DFT results

With DFT (r2SCAN), we obtain for KC8 in Fddd a ρ_calc of 1.99 g/cm³, an energy above the convex hull of competing phases of -19 meV per atom, a cohesive energy of 6.91 eV per atom and a total density of states (TDOS) at EF of 0.20 per eV per atom.